Calculated properties

r²SCAN+rVV10, from the optical spectrum gives Na13Cd2 (P-1) a plasma energy of the free electrons of 4.11 eV.
r²SCAN+rVV10, averaged at 300 K gives MgHg<sub>2</sub>Te<sub>3</sub> (Cc) a mean hole mass of 0.62 mₑ.